Simulation summary

Calculations on a sheet of CrCl3 (C2/m) (1 layer) with vdW-DF (remark: doubtful) yield an effective mass of electrons of 8.62 m₀.
Calculations on a sheet of Sb2SeTe2 (R3m) (2 layers) with DFT (LDA) (remark: doubtful) yield an IP of 5.42 eV.
With WC+SOC, we obtain for zinc-blende GaN (#216) a theoretical band gap of 1.82 eV. As measured, it has a band gap of 3.27 eV (sphalerite).
With DFT-PBEsol, we obtain for the GeSnSSe (11-20) surface (#160) (thickness t = 4.0 Å) an IP of 4.86 eV.
With DFT-PBE, we obtain for the (010) surface of TiAl2 (Cmmm) (12.2 Å film) a work function of 4.24 eV.
With TPSS, we obtain for Cs2PbSnICl5 (Pmmm) (remark: doubtful: it includes the strain energy of another functional's geometry) an energy relative to the composition-weighted average of Cs2PbSnCl6 and Cs2PbSnI6 in their P4/mmm forms of 28.51 meV atom⁻¹.
With r²SCAN+rVV10, we obtain for the Cu2InAlO4 (10-10) surface (#164) (thickness t = 13.5 Å) a theoretical minimum direct band gap of 1.047 eV.
Calculations on a neutral Cd interstitial in Ti2CdPb (I4/mmm) (32-atom cell, from the pure elements) with SevenNet-l3i5 (machine-learned potential) yield a formation energy of 3.23 eV.
Calculations on the Ga2AlPAs2 (010) surface (#8) (thickness t = 4.0 Å) with HSE06@PBE yield an IP of 5.94 eV.
With PET-OMAD-S (machine-learned potential), we obtain for CdZn4Te5 (R3m) a mean atomic volume of 29.2 A^3/atom.
Calculations on O substituting for C (next to 3 Nb and 2 Ta) in TaNbC2 (P-6m2) (1 in 16) with DFT-PBE yield an electronic DOS in a window of about ±0.4 eV centered on the Fermi energy of 0.406 states/eV per atom.
With DFT (r2SCAN), we obtain for the fcc Co (001) surface (thickness t = 19.1 Å) a total magnetic moment per atom of 1.82 μB per atom.
With DFT-PBE, we obtain for the (11-20) surface of Zn5SSe4 (R3m) (8.0 Å film) a conduction band minimum below the vacuum level of 3.85 eV.
With DFT (r2SCAN), we obtain for the Ca2VN3 (001) surface (#15) (thickness t = 5.7 Å) a conduction band minimum below the vacuum level of 2.51 eV.
With PET-OMAD-S (machine-learned potential), we obtain for a neutral interstitial hydrogen atom in Mg3CTe (#221) (supercell size: 35 atoms, reference: pure elements) a formation energy of -0.03 eV.
Calculations on the Ag (111) surface (#225) (thickness t = 4.8 Å) with revPBE yield an electronic DOS in a window of about ±0.2 eV centered on the Fermi energy of 0.291 states/eV per atom.
Calculations on MnCoAlSi (#216) with DFT (r2SCAN) yield a mean atomic volume of 10.9 A^3/atom.
With DFT-PBEsol, we obtain for a neutral lanthanum-site vacancy in KLaC4 (#5) (supercell size: 24 atoms, reference: pure elements) a formation energy of 5.77 eV.
With LAK, we obtain for a sheet of Sn3PtSe8 (#12) (layer number N = 1) an IP of 6.14 eV.
With DFT-PBE, we obtain for the face-centered cubic Pd (111) surface (thickness t = 11.4 Å) a γ_surf of 1.35 J/m². Experiment gives Pd (fcc, Fm-3m) a mean surface energy of 2.1 J/m².
With DFT-PBE, we obtain for the BaSnS2 (010) surface (#14) (thickness t = 6.2 Å) a theoretical band gap of 2.00 eV. When bulk BaSnS2 (monoclinic, P21/c) is measured, the band gap is 2.4 eV.
Calculations on a neutral lead-site vacancy in Pb2ZrTiO6 (#38) (supercell size: 30 atoms, reference: pure elements) with DFT-PBEsol yield a formation energy of 3.86 eV.
With DFT (LDA), we obtain for ScCu2InO4 (#164) (remark: without LO-TO splitting) a maximum zone-center phonon frequency (no LO-TO splitting) of 761 1/cm.
Calculations on LiTi2S4 (#227) with DFT (r2SCAN) (remark: doubtful) yield a mean atomic volume of 18.6 A^3/atom.
Calculations on CsK2Cl3 (#12) with DFT (LDA) (remark: doubtful: the cell and its end members may not have kept one structure) yield an energy relative to the composition-weighted average of KCl and CsCl in their Pm-3m forms of 33.91 meV atom⁻¹.
Calculations on a neutral cadmium-site vacancy in CdHgTe2 (#160) (supercell of 28 atoms) with DFT-PBE yield a mean outward relaxation of the nearest neighbours around the defect of -0.236 Å and a largest atomic shift in the host crystal of 0.298 Å.
With PBE+D3(BJ), we obtain for InGa2Al2N5 (#8) (remark: doubtful: it includes the strain energy of another functional's geometry) a formation energy per atom of -0.81 eV/atom.
With PET-MAD-S 1.6 (machine-learned potential), we obtain for MgPd2PtN3F3 (#6) a frequency of the highest optical mode at Γ in the computed cell of 792.0 1/cm.
Calculations on a sheet of WMoS2Se2 (#6) (layer number N = 1) with DFT (LDA) (remark: doubtful) yield a hole effective mass (harmonic mean over directions) of 0.523 m₀.
With DFT (LDA), we obtain for a neutral H interstitial in C (I41/amd) (under -1% of biaxial strain in the (001) plane, 32-atom cell, from the pure elements) (remark: doubtful: it includes the strain energy of another functional's geometry) a formation energy of 5.07 eV.
With DFT-PBE, we obtain for As substituting for Te in a sheet of Sb2Se2Te (14.3% As) (remark: doubtful: the moment doesn't fit the electron count, so bands are partly filled on this k-mesh) a theoretical largest gap near EF of 0.698 eV and a theoretical occupied-unoccupied gap of 0.000 eV.
With PET-MAD-S 1.6 (machine-learned potential), we obtain for the PtPdGeSi (001) surface (#11) (thickness t = 18.2 Å) a γ_surf of 1.00 J/m².